Simulation summary

1. free-standing 2H-WS2 monolayer with Ta at the W site: r2SCAN+rVV10 (remark: not checked against measurements) ΔHf of the neutral defect from bcc Ta and bcc W -0.57 eV
2. iron adatom on a free-standing trigonal-prismatic (2H) WSe2 monolayer: HSE06 hybrid DFT (remark: a hybrid suits the metal reservoir poorly; not checked against measurements) uncharged-defect formation energy (μ_Fe from bulk bcc Fe) 3.00 eV